DFT results

LaAuZnGa$_{2}$ (space group I-4m2); r²SCAN+D3(BJ)-ATM; density of states within about 0.2 eV of the Fermi level: 0.343 states/eV per atom
TiMnTe4 (space group P-3m1), at 0.5 GPa; LDA; density of states within about 0.2 eV of the Fermi level: 0.659 states/eV per atom; spin polarisation near the Fermi level: -26.12 %; largest spin moment on one atom: 2.817 μB
SrLaTi2O6 (space group I-42m); HSE06; density of states within about 0.2 eV of the Fermi level: 0.235 states/eV per atom
AuGeBi (space group P3m1); AM05; density of states within about 0.2 eV of the Fermi level: 0.460 states/eV per atom; mean Fermi velocity: 10.62 10⁵ m/s